compound; space group; system; functional; remark; result
monoclinic Ba2Sc2O5; #12; -; MACE-MPA-0 (machine-learned potential); without LO-TO splitting; top zone-centre optical mode 580 cm-1
hexagonal UPtIn; #189; +4.5% biaxial strain in the (10-10) plane; DFT (LDA); -; "N(E) within ~0.2 eV of E_F 2.313 states/eV per atom; spin polarization near the Fermi level 72.34 %; largest local magnetic moment (spin contribution) 1.885 μ_B; strain-induced change in total energy 39.76 meV/atom; average of the two in-plane principal stresses (tension taken as positive) 5.955 GPa"